DFT results

HSE06 gives an Al vacancy near the interface of SiO2 on the polar faces of Al0.25Ga0.75N (5.9 Å into the Al0.25Ga0.75N from interface 1, the metal face, (0001), of Al0.25Ga0.75N against SiO2, at a site bonded to 4 N) (remark: one site in one model; not converged with the cell's size; an unsure charge correction; this method missed its lab check) a position of the vertical -2 → -3 level above the top of the valence band of Al<sub>0.25</sub>Ga<sub>0.75</sub>N of 2.92 eV, a reorganization energy in the final charge state, q = -2 → -3 of 0.77 eV, a position of the vertical -3 → -2 level above the top of the valence band of Al<sub>0.25</sub>Ga<sub>0.75</sub>N of 1.55 eV, a reorganization energy in the final charge state, q = -3 → -2 of 0.59 eV and a configuration coordinate displacement ΔQ for the -2/-3 transition of 2.1 amu^½ Å.